Simulation summary

[r²SCAN on HSE06 geometries] diamond cubic Si, substitutional palladium atom, charge -1, spin 1/2, about C1 symmetry, nucleus: Si with 4 Si at 2.34 to 2.36 Å, 3.88 Å from the atom with the most spin (remark: not the lowest state that a search found; the ground state is unsure): net unpaired spin inside the atomic Voronoi polyhedron = 0.038 electrons
[r²SCAN on HSE06 geometries] HfO2 in Pca21, no. 29, oxygen divacancy (V_O–V_O), charge +1, spin 1/2, on the O site with 3 Hf at a mean 2.10 Å and the O site with 4 Hf at a mean 2.18 Å, about C1 symmetry, nucleus: Hf with 6 O at 2.04 to 2.22 Å, 6.5 Å from the atom with the most spin (remark: the electron may be partly the host's own): net unpaired spin inside the atomic Voronoi polyhedron = 0.103 electrons
[HSE06] 4H-SiC in P63mc, vacancy of Si next to interstitial F, 4H polytype, charge -1, spin 1, on the hexagonal site of Si, about Cs symmetry, nucleus: Si with 4 C at 1.81 to 1.90 Å, 1.81 Å from the atom with the most spin, mean of 2 alike: net unpaired spin inside the atomic Voronoi polyhedron = 0.004 electrons, N_s↑ − N_s↓ in the atom's PAW sphere = -0.003 electrons, p-orbital spin population in the atom's PAW sphere = -0.006 electrons, d contribution to the site's PAW-sphere spin magnetisation = 0.009 electrons
[DD-PBE0 on HSE06 geometries] beta-Si3N4 in P63/m, no. 176, boron–phosphorus complex (B_Si–P_Si), charge -1, spin 1/2, about C1 symmetry, nucleus: Si with 4 N at 1.72 to 1.74 Å, 3.15 Å from the atom with the most spin (remark: this charge is never the stable one): net unpaired spin inside the atomic Voronoi polyhedron = 0.027 electrons
[PBEsol on HSE06 geometries] quartz (SiO2) in P3221, no. 154, substitutional silver impurity at the silicon site, charge 0, spin 1/2, about C2 symmetry, nucleus: Si with 4 O at 1.61 to 1.65 Å, 1.65 Å from the atom with the most spin, mean of 2 alike (remark: HSE06, which gave the structure, may spread the hole too far): net unpaired spin inside the atomic Voronoi polyhedron = 0.002 electrons